Calculated properties

formula	case	functional	remark	result
reaction H2* → 2 H* on Al-terminated θ-CuAl2(001) precovered with 7.5 I per nm²	periodic surface cell of 1.46 square nanometres	harmonic transition-state theory on r2SCAN+rVV10//rev-vdW-DF2	the same calculation in rev-vdW-DF2 missed its lab check on clean surfaces' barriers; the surface itself rearranges; the layer rearranges into a higher form than its reference, and a lower one may exist; may include a further rebuilding of the surface	log10 k_f(200 °C) in s⁻¹ -1.5; log10 k_f(300 °C) in s⁻¹ 0.3; log10 k_f(400 °C) in s⁻¹ 1.6; log10 of the site-normalized backward rate constant in s⁻¹ at unit coverages, 300 °C 4.6; log10 of the probability of reaction per impinging gas molecule at 300 °C, provided the layer does not block it -10.8
elementary step MoOCl4* → MoOCl3* + Cl* on tetragonal MoSi2(112) (Si termination) with CH3 pre-adsorbed at 6.5 per nm²	periodic surface cell of 1.24 square nanometres	harmonic transition-state theory on RPBE//rev-vdW-DF2	the surface itself rearranges; the layer rearranges into a higher form than its reference, and a lower one may exist; an adsorbed state may be short-lived; the layer has a lower arrangement that the search missed; the barrier may be too high, as the path starts above the reactants' lowest state; may include a further rebuilding of the surface; may be too fast, as any rise to the separated fragments isn't counted; the reactant is unbound in this method, so this means little	log10 k_f(200 °C) in s⁻¹ 5.3; log10 k_f(300 °C) in s⁻¹ 6.5; log10 k_f(400 °C) in s⁻¹ 7.4
reaction SiH3CH3* → SiH2CH3* + H* on Si-terminated PtSi(011) (axes b < a < c) precovered with 3.8 CH2CHCH2 per nm²	periodic surface cell of 1.58 square nanometres	harmonic transition-state theory on optB88-vdW//rev-vdW-DF2	the same calculation in rev-vdW-DF2 missed its lab check on clean surfaces' barriers	log10 k_f(200 °C) in s⁻¹ 1.5; log10 k_f(300 °C) in s⁻¹ 3.2; log10 k_f(400 °C) in s⁻¹ 4.4; log10 of the site-normalized backward rate constant in s⁻¹ at unit coverages, 300 °C -0.7; log10 of the probability of reaction per impinging gas molecule at 300 °C, provided the layer does not block it -8.0
the reaction Ru(cymene)* → Ru* + cymene* on Ru(10-15)	cymene: p-cymene	harmonic transition-state theory on r2SCAN+rVV10//rev-vdW-DF2	the same calculation in rev-vdW-DF2 missed its lab check on barriers; an adsorbate's ring lies on the surface, and has nearly left its metal; DFT didn't follow the whole path; an earlier saddle may be higher	log10 k_f(200 °C) in s⁻¹ -0.9; log10 k_f(300 °C) in s⁻¹ 1.6; log10 k_f(400 °C) in s⁻¹ 3.5
reaction Ir(cod)(Cp)* → Ir(Cp)* + cod* on Ir(111) precovered with 7.4 O per nm²	1.61 nm² cell, cod: 1,5-cyclooctadiene	harmonic transition-state theory on RPBE//rev-vdW-DF2	DFT didn't follow the whole path; may be too fast, as any rise to the separated fragments isn't counted; the reactant is unbound in this method, so this means little	log10 k_f(200 °C) in s⁻¹ -0.5; log10 k_f(300 °C) in s⁻¹ 2.0; log10 k_f(400 °C) in s⁻¹ 3.8
reaction Mo((CH3)3CN)2Cl2* + O* → Mo(CH3C(CH2)(CH3)N)((CH3)3CN)Cl2* + OH* on Mo(110) precovered with 9.1 O per nm²	periodic surface cell of 1.75 square nanometres	harmonic transition-state theory on r2SCAN+rVV10//rev-vdW-DF2	the same calculation in rev-vdW-DF2 missed its lab check on clean surfaces' barriers; an adsorbed state may be short-lived; it may split as it lands; may be too fast, as any rise to the separated fragments isn't counted	log10(k_f/s⁻¹) at 200 °C, per site at unit coverages -5.1; log10(k_f/s⁻¹) at 300 °C, per site at unit coverages -2.2; log10(k_f/s⁻¹) at 400 °C, per site at unit coverages -0.1
breakdown of CH3N(C)CH(O)CHN(C)CH3 already adsorbed on cobalt (0001) into CH3N(C)CHCHO* and CH3NC*	-	harmonic transition-state theory on optB88-vdW//rev-vdW-DF2	the same calculation in rev-vdW-DF2 missed its lab check on barriers	log10 k_f(200 °C) in s⁻¹ 11.1; log10 k_f(300 °C) in s⁻¹ 11.7; log10 k_f(400 °C) in s⁻¹ 12.2; log10 of the site-normalized backward rate constant in s⁻¹ at unit coverages, 300 °C 4.4
surface reaction SiH3Cl(ads) → SiH2Cl(ads) + H(ads) on NiSi(111) (Ni/Si termination, Ni precoverage 7.8 nm⁻²)	periodic surface cell of 1.16 square nanometres	harmonic transition-state theory on r2SCAN+rVV10//rev-vdW-DF2	the same calculation in rev-vdW-DF2 missed its lab check on clean surfaces' barriers; an adsorbed state may be short-lived; it may split as it lands; the saddle is mainly another motion than the bond's breaking	log10 k_f(200 °C) in s⁻¹ 13.0; log10 k_f(300 °C) in s⁻¹ 13.1; log10 k_f(400 °C) in s⁻¹ 13.1